- IrO2 in Pa-3: PBEsol density of states within about 0.4 eV of the Fermi level 0.612 states/eV per atom, shear modulus (Hill average) 153.6 GPa, Young's modulus (Hill average) 398.4 GPa, energy relative to the rutile structure 74.36 meV/atom, Poisson's ratio (Hill average) 0.297, longitudinal speed of sound in a polycrystal 6.412 km/s
- MoW$_{6}$N$_{7}$ in No. 187: optB86b-vdW density of states within about 0.4 eV of the Fermi level 0.516 states/eV per atom
- PbSi$_{2}$ in No. 8, with the lattice vectors of SnSi$_{2}$: SCAN density of states within about 0.4 eV of the Fermi level 0.152 states/eV per atom
- Ti$_{3}$ZrSi$_{4}$ in No. 36: PBE density of states within about 0.4 eV of the Fermi level 0.402 states/eV per atom
- Nb$_{2}$HfN$_{3}$ in No. 123: revPBE density of states within about 0.4 eV of the Fermi level 0.450 states/eV per atom
- AlB$_{5}$N$_{4}$P$_{2}$ in No. 38: rev-vdW-DF2 density of states within about 0.4 eV of the Fermi level 0.134 states/eV per atom
- Si$_{8}$C$_{7}$Ge in No. 6, +1% equibiaxial strain in (001), other strain components zero: PBE density of states within about 0.4 eV of the Fermi level 0.083 states/eV per atom, energy relative to the unstrained cell 2.738 meV/atom, mean in-plane stress, positive in tension 4.355 GPa
- gamma′-Fe4C in Pm-3m, spins alternating (111) planes: LDA density of states within about 0.4 eV of the Fermi level 1.590 states/eV per atom, largest spin moment on one atom 2.974 μB
- Mn$_{4}$LiO$_{8}$ in No. 166: PBEsol (remark: doubtful) density of states within about 0.4 eV of the Fermi level 0.311 states/eV per atom, spin polarisation near the Fermi level -98.72 %
- Hf4Co7Ge6 in Im-3m: PBE+rVV10L density of states within about 0.4 eV of the Fermi level 0.491 states/eV per atom
- AgCuAs2S2 in Pmn2_1, -3% biaxial (010) strain at constant perpendicular cell length: PBE+D3(BJ) density of states within about 0.4 eV of the Fermi level 0.081 states/eV per atom
- Pd$_{2}$SeS$_{3}$ in No. 7, biaxially strained by +1.6% in the (001) plane: rev-vdW-DF2 density of states within about 0.4 eV of the Fermi level 0.173 states/eV per atom, energy relative to the unstrained cell 3.528 meV/atom, mean in-plane stress, positive in tension 1.874 GPa
- ReWTe$_{4}$ in No. 6: optB88-vdW density of states within about 0.4 eV of the Fermi level 0.488 states/eV per atom
- VHf$_{2}$N$_{3}$ in No. 164, biaxially strained by +2.4% in the (11-20) plane: PBEsol density of states within about 0.4 eV of the Fermi level 0.483 states/eV per atom, energy relative to the unstrained cell 15.35 meV/atom, mean in-plane stress, positive in tension 10.23 GPa
- Mn3SnN in R-3m, +2.4% biaxial strain in the (0001) plane: PBE density of states within about 0.4 eV of the Fermi level 0.662 states/eV per atom, largest spin moment on one atom 2.465 μB, energy relative to the unstrained cell 10.65 meV/atom, mean in-plane stress, positive in tension 5.447 GPa [experiment: unstrained Mn3SnN (T1 tetragonal (c/a > 1)): ordered moment 3.5 μB (for Mn, Mn(III) site, approximate, preliminary data, neutron diffraction)]
- Nb$_{2}$Hf$_{3}$Ti$_{2}$C$_{7}$ in No. 44: PBEsol density of states within about 0.4 eV of the Fermi level 0.245 states/eV per atom
- Ge5Sn in P2/m: r2SCAN density of states within about 0.4 eV of the Fermi level 0.045 states/eV per atom
- V$_{3}$HfSi$_{8}$ in No. 38, with the lattice vectors of HfTi$_{3}$Si$_{8}$: r2SCAN density of states within about 0.4 eV of the Fermi level 0.507 states/eV per atom
- BiLa$_{4}$Sb in No. 63: PBEsol density of states within about 0.4 eV of the Fermi level 1.180 states/eV per atom
- Hf2S2SeTe in Pm, -1.5% uniaxial strain along [010]: PBE+D3(BJ) (remark: doubtful: the average over energy may be far from the value at the Fermi level itself, and can even change the other way) density of states within about 0.4 eV of the Fermi level 0.333 states/eV per atom
- Ti3Mo3C2N4 in P-3m1, +2.4% shear strain between [11-20] and [1-100]: PBE density of states within about 0.4 eV of the Fermi level 0.459 states/eV per atom
- Fe$_{2}$BaS$_{3}$ in No. 63: PW91 density of states within about 0.4 eV of the Fermi level 0.588 states/eV per atom
- Sb$_{2}$S in No. 64, at p = 4 GPa: LAK density of states within about 0.4 eV of the Fermi level 0.427 states/eV per atom
- InAuTe$_{2}$ in No. 187, at p = 2 GPa: PBEsol density of states within about 0.4 eV of the Fermi level 0.455 states/eV per atom
- TiMoN2 in P-6: r2SCAN density of states within about 0.4 eV of the Fermi level 0.162 states/eV per atom
- TaWMo2Si8 in Pmmm, -0.75% biaxial strain in the (100) plane: SCAN density of states within about 0.4 eV of the Fermi level 0.201 states/eV per atom
- TiW$_{3}$S$_{7}$Se in No. 156: r2SCAN density of states within about 0.4 eV of the Fermi level 0.153 states/eV per atom
- Hf$_{5}$W$_{3}$Si$_{6}$Ge$_{2}$ in No. 25, with the lattice vectors of W$_{3}$Ti$_{5}$Si$_{6}$Ge$_{2}$: PBEsol density of states within about 0.4 eV of the Fermi level 0.384 states/eV per atom
- PtRuRe$_{2}$Si$_{2}$ in No. 31: PBEsol density of states within about 0.4 eV of the Fermi level 0.552 states/eV per atom
- FeS (iron(II) sulfide) in No. 166: PBE density of states within about 0.4 eV of the Fermi level 0.652 states/eV per atom, largest spin moment on one atom 2.672 μB [experiment: FeS (hexagonal): ordered moment 4 μB (for Fe, neutron diffraction)]
- Nb$_{2}$TaC$_{3}$ in No. 12, C2/m ordering, 44% unlike pairs: MS2 density of states within about 0.4 eV of the Fermi level 0.422 states/eV per atom
- Ni$_{2}$Hf$_{3}$Si$_{3}$ in No. 63, biaxially strained by -0.8% in the (010) plane: r2SCAN density of states within about 0.4 eV of the Fermi level 0.434 states/eV per atom, energy relative to the unstrained cell 1.765 meV/atom, mean in-plane stress, positive in tension -2.272 GPa